Calculated properties

crystal & space group & functional & strain at the best match to 4H-SiC(0001) that keeps its symmetry [%] & smallest cell that fits 4H-SiC(0001) within 2% [Å²] & strain at the best simple match to 4H-SiC(0001) that keeps its symmetry [%] & strain at the best simple match to 4H-SiC(0001) [%] \\
\hline
pyrochlore Bi2Sn2O7 & Fd-3m & r2SCAN & 18.1 & 230 & 18.1 & 18.1 \\
Mg3MoO6 & R3, #146 & r2SCAN & 4.0 & 156 & 4.0 & 4.0 \\